First-principles data

interstitial H near the β-Ga₂O₃(2̄01)/a-Al₂O₃ interface, 4.2 Å into the amorphous Al2O3 from interface 2, bonded to 1 O at charge +1, bonded to 2 Al at charge -1; HISS (remark: one site in one model; shallow levels aren't counted); stable charge across the gap of β-Ga2O3 1 e